Simulation summary

1. amorphous multicomponent oxide with In, Ga and Zn cations in a mole ratio of 3:2:1, In atom (neighbours O at 2.12, 2.13, 2.13, 2.17 and 2.18 Å; nearest metal Zn at 2.99 Å; 2.37 Å from the defect) at an O vacancy (charge +2; the missing O was bonded to 2 In and 1 Ga; nearest metals Ga at 2.1 Å, In at 2.4 Å, In at 2.4 Å, In at 3.5 Å and Ga at 3.7 Å): HSE06 on r²SCAN geometries (remark: such values missed their lab check, which had only other elements; a learned potential made the glass) ¹¹⁵In NMR quadrupolar coupling parameter C_Q 193 MHz, quadrupole asymmetry parameter η 0.69
2. amorphous InGaO_x (In/Ga = 2/1), In atom (bonded to 6 O at 2.11 to 2.36 Å), quenched structure 4, no defects: LAK on r²SCAN geometries (remark: such values missed their lab check, which had only other elements; a learned potential made the glass) ¹¹⁵In NMR quadrupolar coupling parameter C_Q -103 MHz
3. amorphous multicomponent oxide with In, Ga and Zn cations in a mole ratio of 10:1:1, In atom (neighbours O at 1.99, 2.05, 2.06 and 2.07 Å; nearest metal Zn at 3.15 Å; 2.17 Å from the defect) at an O vacancy (charge +2; the missing O was bonded to 4 In; nearest metals In at 2.0 Å, In at 2.2 Å, In at 2.3 Å, In at 2.3 Å and Ga at 3.4 Å): HSE06 on r²SCAN geometries (remark: such values missed their lab check, which had only other elements; a learned potential made the glass) ¹¹⁵In NMR quadrupolar coupling parameter C_Q -303 MHz, quadrupole asymmetry parameter η 0.65